Task: estimate the r²SCAN+D3(BJ)+SOC result for Ba3Ti2O7 (Fmm2) (-1.5% uniaxial strain along [010]).
Answer: energy difference ΔE with respect to the unstrained lattice 1.712 meV per atom and σ_uniaxial (tensile > 0) -2.605 GPa